Calculations on an O atom (bonded to 2 In, 1 Ga and 1 Zn at 1.90 to 2.28 Å) in InGaZnO4 quenched into the amorphous state at 270 K ps⁻¹ (pristine, quenched model 8) with LAK on r2SCAN geometries (remark: such values missed their lab check; a learned potential made the glass) yield a ¹⁷O NMR quadrupolar coupling parameter C_Q of 1.23 MHz.